First-principles data

ErMgPd (P-62m) by DFT (r2SCAN) => formation energy -0.71 eV per atom
tetragonal KIr₄Al₃As (#129) by r²SCAN+rVV10 => formation energy -0.81 eV per atom
Ba6Mg20In3 (R-3m) by DFT (r2SCAN) => formation energy -0.17 eV per atom
monoclinic In₂Se₅ (#9) by r²SCAN+rVV10 => formation energy -0.46 eV per atom